{"compound": "gaseous GaBr3(NCMe)", "system": "name: (acetonitrile)tribromogallium", "method": "ωB97X-D3(BJ)", "Ga-Br distance (center to ligand) [Å]": 2.287, "Ga-N distance [Å]": 2.075, "Br-Ga-Br angle [degrees]": 117, "smallest Br-Ga-N angle [degrees]": 100, "largest Br-Ga-N angle [degrees]": 101}
{"compound": "gaseous GaBr3(C2H4)", "method": "PBE0-D3(BJ)", "Ga-Br distance (centre to ligand) [Å]": 2.282, "Ga-C distance (centre to ligand) [Å]": 2.601, "intrinsic atomic orbital charge on the central Ga [e]": 0.59, "Bader charge on the central Ga [e]": 1.41}